First-principles data

## MnFeZn2 [I4/mmm]
r²SCAN results
remark: metallic, and in good metals electrons carry most of the heat
Pugh ratio (K/G): 1.85
longitudinal acoustic velocity: 5.10 km/s
transverse sound velocity: 2.86 km/s
average sound speed v_avg: 3.18 km/s
characteristic Debye temperature Θ: 402 K
glass limit of κ_lat: 1.1 W m⁻¹ K⁻¹

## LaAu₈Bi₃ [R3m]
r²SCAN results
unscreened Drude ħω_p: 2.41 eV
energy of the lowest plasmon mode: 11.29 eV
negative of the ratio of the real to the imaginary part of the permittivity at 633 nm: 0.04
solar absorptance αs (opaque): 39 %
luminous transmittance of a 10 nm thick film: 16 %
width of the hyperbolic region: 0.00 eV

## Zn8Ga6Al [R-3]
r²SCAN results
formation energy per atom: 0.13 eV atom⁻¹

## ScNbCu [P4/nmm]
r²SCAN results
PDOS(EF) of scandium 3d orbitals per eV per atom of Sc: 0.77
PDOS(EF) of niobium 4d orbitals per eV per atom of Nb: 0.95
PDOS(EF) of copper 3d orbitals per eV per atom of Cu: 0.054